First-principles data

neutral In–P bond hydrolysis in In(OH)2(H2O)–PH2 (InP cluster model) in water, no added explicit waters, c(etchant) = 1 mol dm⁻³, via hydrolysis | LC-ωPBE-D3(BJ)/SMD//B3LYP-D4 (remark: this method missed its lab check; includes the metal's uptake of water; the metal may hold too few waters) | ΔG‡(TS1) vs. separated reactants, 2 H transfers, 25 °C 94.0 kJ mol⁻¹ | free-energy change at 25 °C from the separated reactants to the intermediate with the bond unbroken and no new group besides water on the metal 32.5 kJ mol⁻¹ | Gibbs free energy of TS2 (In–P bond cleavage) relative to the separated reactants at 25 °C 47.4 kJ mol⁻¹
aqueous SiF3-OSi(OH)3 + HF2⁻ reaction (Si–O cleavage, SiO2 cluster model), 2 additional explicit water molecules, 1 M etchant, associative mechanism | PBE0-D3(BJ)/SMD//B3LYP-D4 (remark: this method missed its lab check; the vibrations don't confirm a saddle) | first transition-state free energy referenced to the reactants at infinite separation (silicon–fluorine bond formation, 25 °C) 9.3 kJ mol⁻¹
breaking of the germanium–silicon bond of GeH3-SiH3, a cluster mimicking SiGe, by the F⁻ anion with the NH4⁺ cation in water, direct mechanism with no adduct intermediate, 3 additional explicit waters, preformed etchant complex at 1 mol/L | PBE0-D3(BJ)/SMD//B3LYP-D4 (remark: this method missed its lab check; no saddle was found, so a constrained structure stands in for it) | Gibbs free energy change from the isolated reactants to the first transition state, where the germanium–fluorine bond forms and the germanium–silicon bond breaks, at 25 °C 164.2 kJ mol⁻¹ | Gibbs free energy of TS2 (Ge–O bond formation) relative to the separated reactants at 25 °C 167.7 kJ mol⁻¹
H3PO4 cleavage of the Si-O bond in Si(CH2OH)(OH)2-OSiH3, a cluster model of a low-k film or silane monolayer, in aqueous solution, 3 additional explicit water molecules, 1 M etchant, associative mechanism | ωB97M-V/C-PCM//B3LYP-D4 (remark: this method missed its lab check; in ωB97M-V/SMD it lies below a neighboring minimum, so is no barrier from that side) | first transition-state free energy referenced to the reactants at infinite separation (silicon–oxygen bond formation, 25 °C) 55.2 kJ mol⁻¹
reaction in which ClO⁻ in water oxidizes the silicon–silicon bond of the Si model cluster Si(SiH3)3-SiH3, stepwise oxidation mechanism, 3 additional explicit waters, etchant concentration 1 mol/L | ωB97M-V/SMD//B3LYP-D4 (remark: this method missed its lab check; no saddle was found, so a constrained structure stands in for it) | first transition-state free energy referenced to the reactants at infinite separation (silicon–oxygen bond formation, 25 °C) 41.2 kJ mol⁻¹
hydrolysis of SiF3–NHCH3 (a cluster mimicking SiCN) at the Si–N bond promoted by H3PO4(aq), 3 additional explicit water molecules, 1 M etchant, associative mechanism | ωB97M-V/C-PCM//B3LYP-D4 (remark: this method missed its lab check; no saddle was found, so a constrained structure stands in for it; in ωB97M-V/SMD it lies below a neighboring minimum, so is no barrier from that side) | first transition-state free energy referenced to the reactants at infinite separation (silicon–oxygen bond formation, 25 °C) 29.4 kJ mol⁻¹
the aqueous cleavage of the Si-N bond of Si(NH2)F2-NHSiH3 (a cluster model of silicon nitride) by OH⁻ with N(CH3)4⁺, 3 further explicit waters, etchant at 1 mol/L, its parts already together, associative path | LC-ωPBE-D3(BJ)/SMD//B3LYP-D4 (remark: this method missed its lab check; the vibrations don't confirm a saddle) | Gibbs free energy difference ΔG at 25 °C of transition state 1 (Si-O formation accompanied by H transfer) with respect to the sum of the isolated reactants 41.0 kJ mol⁻¹
In–N bond oxidation in InCl2(H2O)-NH2 (InN cluster model) by aqueous Br2, stepwise oxidation mechanism, 3 additional explicit waters, etchant concentration 1 mol/L | r2SCAN-D4/SMD//B3LYP-D4 (remark: this method missed its lab check; no saddle was found, so a constrained structure stands in for it; includes the metal's uptake of water; the metal may hold too few waters) | first transition-state free energy referenced to the reactants at infinite separation (nitrogen–bromine bond formation, 25 °C) 68.0 kJ mol⁻¹ | free energy of the second transition state (Br–Br bond breaking) with respect to the isolated reactants at 25 °C 12.5 kJ mol⁻¹
the aqueous oxidation of the Si-H bond of SiH(SiH3)(OH)-H (a cluster model of silicon) by peracetic acid, 3 further explicit waters, etchant at 1 mol/L, multistep oxidation | ωB97M-V/C-PCM//B3LYP-D4 (remark: this method missed its lab check; in ωB97M-V/SMD it lies below a neighboring minimum, so is no barrier from that side) | free energy of TS1 with respect to the isolated reactants at 25 °C (Si–O formation with 2 H transfers) 80.1 kJ mol⁻¹
aqueous-phase Si–Cl cleavage through HF attack on a Si(SiH3)3–Cl cluster representing silicon after halogen etching, 1 extra explicit H2O, etchant concentration 1 mol/L, stepwise via adduct | r2SCAN-D4/SMD//B3LYP-D4 (remark: this method missed its lab check; in ωB97M-V/SMD it lies below a neighboring minimum, so is no barrier from that side) | Gibbs free energy difference ΔG at 25 °C of transition state 1 (Si-F formation accompanied by H transfer) with respect to the sum of the isolated reactants 42.0 kJ mol⁻¹
the aqueous cleavage of the Si-O bond of Si(OH)3-OH by water, 2 further explicit waters, in pure water, associative path | r2SCAN-D4/SMD//B3LYP-D4 (remark: this method missed its lab check; in ωB97M-V/SMD it lies below a neighboring minimum, so is no barrier from that side) | free energy of TS1 with respect to the isolated reactants at 25 °C (Si–O formation with 2 H transfers) 77.8 kJ mol⁻¹ | Gibbs energy change from the separated reactants to transition state 2 (Si–O bond scission accompanied by 2 hydrogen transfers) at 25 °C 78.4 kJ mol⁻¹
the aqueous cleavage of the Si-Si bond of SiH(SiH3)F-SiH3 (a cluster model of silicon) by OH⁻, 3 further explicit waters, etchant at 1 mol/L, associative path | ωB97M-V/SMD//B3LYP-D4 (remark: this method missed its lab check) | free energy of TS1 with respect to the isolated reactants at 25 °C (Si–O formation with 2 H transfers) 30.0 kJ mol⁻¹
hydrolytic Si–N scission mediated by aqueous H3PO4 in a Si(NH2)3-NH2 cluster representing silicon nitride, 3 additional explicit water molecules, 1 M etchant, associative mechanism | DLPNO-CCSD(T)/CBS//B3LYP-D4 plus ωB97M-V/SMD solvation (remark: this method missed its lab check) | first transition-state free energy referenced to the reactants at infinite separation (silicon–oxygen bond formation, 25 °C) 11.7 kJ mol⁻¹ | ΔG of the first intermediate (adduct) vs. separated reactants at 25 °C -5.0 kJ mol⁻¹ | second-intermediate free energy referenced to the free reactants (adduct, 25 °C) -68.0 kJ mol⁻¹ | Gibbs free energy change at 25 °C from the isolated reactants to the third transition state (transfer of hydrogen) -56.3 kJ mol⁻¹
H3PO4 attack on the Si-O bond of Si((CH2)3NH2)(OH)2-OSiH3 in water (cluster model of a low-k dielectric or a silane monolayer), 3 additional explicit water molecules, 1 M etchant, associative mechanism | PBE0-D3(BJ)/SMD//B3LYP-D4 (remark: this method missed its lab check; in ωB97M-V/SMD it lies below a neighboring minimum, so is no barrier from that side) | first transition-state free energy referenced to the reactants at infinite separation (silicon–oxygen bond formation, 25 °C) 13.5 kJ mol⁻¹
SiF3–AsH2 cluster model of As-doped silicon with its Si–As bond cleaved by HF2⁻ in aqueous solution, 3 additional explicit water molecules, 1 M etchant, associative mechanism | ωB97M-V/SMD//B3LYP-D4 (remark: this method missed its lab check; no saddle was found, so a constrained structure stands in for it) | first transition-state free energy referenced to the reactants at infinite separation (silicon–fluorine bond formation, 25 °C) 32.2 kJ mol⁻¹
oxidation by aqueous HO2⁻ of the Si-Si back bond of SiF-Si at a corner of an H-capped Si10 cluster ((111) model), stepwise oxidation mechanism, 3 additional explicit waters, etchant concentration 1 mol/L | ωB97M-V/C-PCM//B3LYP-D4 (remark: this method missed its lab check; no saddle was found, so a constrained structure stands in for it) | first transition-state free energy referenced to the reactants at infinite separation (silicon–oxygen bond formation, 25 °C) 34.4 kJ mol⁻¹
OH⁻-induced rupture of the Si–C bond of SiF3-CH2CH2SiH3 (a molecular model of SiC or SiCO) in aqueous media, 3 additional explicit water molecules, 1 M etchant, associative mechanism | ωB97M-V/C-PCM//B3LYP-D4 (remark: this method missed its lab check; no saddle was found, so a constrained structure stands in for it) | Gibbs free energy difference ΔG at 25 °C of transition state 1 (Si-O formation accompanied by H transfer) with respect to the sum of the isolated reactants 40.9 kJ mol⁻¹
H3O⁺-mediated Si–N hydrolysis in the SiN_x cluster model Si(OH)3-NHSiH3 in aqueous acid, no explicit water beyond the model, etchant concentration 1 mol·L⁻¹, associative mechanism | DLPNO-CCSD(T)/CBS//B3LYP-D4 plus ωB97M-V/SMD solvation (remark: this method missed its lab check; no saddle was found, so a constrained structure stands in for it; with so few waters the separated reactants lie too high, so the etchant seems too reactive) | first transition-state free energy referenced to the reactants at infinite separation (silicon–oxygen bond formation, 25 °C) -23.2 kJ mol⁻¹
aqueous-phase rupture of the Ge–O linkage in Ge(OH)F2-OSiH3, a cluster mimicking the oxide on SiGe, by HF in the presence of H3O⁺, associative mechanism, 3 additional explicit waters, preformed etchant complex at 1 mol/L | ωB97M-V/SMD//B3LYP-D4 (remark: this method missed its lab check; in ωB97M-V/SMD it lies below a neighboring minimum, so is no barrier from that side) | Gibbs free energy difference ΔG at 25 °C of transition state 1 (Ge-F formation accompanied by H transfer) with respect to the sum of the isolated reactants 28.3 kJ mol⁻¹ | ΔG‡ of TS3 (step with 2 H transfers) with respect to the separated reactants at 25 °C -13.0 kJ mol⁻¹
aqueous-phase scission of the indium–oxygen bond in In(OH)2(H2O)-OIn(OH)2(H2O) (a molecular model for In2O3) by NH3, microsolvated by 3 extra waters, 1 mol/L etchant, metal binds the entering ligand first | ωB97M-V/C-PCM//B3LYP-D4 (remark: this method missed its lab check; includes the metal's uptake of water; the metal may hold too few waters; forms with a further bridge, which can be much lower, were left out) | first transition-state free energy referenced to the reactants at infinite separation (indium–nitrogen bond formation, 25 °C) -46.7 kJ mol⁻¹
aqueous cleavage of the Si-O bond of Si-OH at a bridgehead of the cage Si(OSiH2O)3SiH (a cluster model of SiO2) by acid hydrolysis with H3O⁺, 3 additional explicit water molecules, 1 M etchant, associative mechanism | PBE0-D3(BJ)/SMD//B3LYP-D4 (remark: this method missed its lab check; in ωB97M-V/SMD it lies below a neighboring minimum, so is no barrier from that side; probably too high, as the hydronium must stay beside the bond) | Gibbs free energy difference ΔG at 25 °C of transition state 1 (Si-O formation accompanied by H transfer) with respect to the sum of the isolated reactants 79.8 kJ mol⁻¹ | ΔG(separated reactants → TS2) for Si–O bond cleavage with transfer of hydrogen at 25 °C 81.8 kJ mol⁻¹
the aqueous cleavage of the Ge-O bond of GeH2(SiH3)-OH (a cluster model of SiGe) by water, 3 further explicit waters, in pure water, associative path | LC-ωPBE-D3(BJ)/SMD//B3LYP-D4 (remark: this method missed its lab check; in ωB97M-V/SMD it lies below a neighboring minimum, so is no barrier from that side) | free energy of TS1 with respect to the isolated reactants at 25 °C (Ge–O formation with 2 H transfers) 100.7 kJ mol⁻¹ | Gibbs energy change from the separated reactants to transition state 2 (Ge–O bond scission accompanied by 2 hydrogen transfers) at 25 °C 100.2 kJ mol⁻¹
the aqueous cleavage of the Si-O bond of SiF3-OSiH3 (a cluster model of SiO2) by HF, 4 further explicit waters, etchant at 1 mol/L, associative path | DLPNO-CCSD(T)/CBS//B3LYP-D4 plus ωB97M-V/SMD solvation (remark: this method missed its lab check; no saddle was found, so a constrained structure stands in for it) | Gibbs free energy difference ΔG at 25 °C of transition state 1 (Si-F formation accompanied by H transfer) with respect to the sum of the isolated reactants 30.0 kJ mol⁻¹